PBEsol on HSE06 geometries gives Pt on Zn's site in wurtzite ZnO (P63mc) (charge +1, spin 1/2, about Cs symmetry, nucleus: Zn with 4 O at 1.95 to 2.03 Å, 3.07 Å from the atom with the most spin) a ⁶⁷Zn quadrupolar coupling constant C_Q of 18.8 MHz and a net spin within the atom's Voronoi cell of 0.003 electrons.

r²SCAN on HSE06 geometries predicts that the fluorine interstitial (F_i) in InGaZnO4 (indium gallium zinc oxide) (P2/m) (Ga and Zn ordered in rows, charge 0, spin 1/2, about Cs symmetry, nucleus: Zn with 4 O at 1.96 to 1.99 Å, 3.53 Å from the atom with the most spin, mean of 2 alike) (remark: the sign means little, as η is near 1) has a ⁶⁷Zn quadrupolar coupling constant C_Q of 7.13 MHz.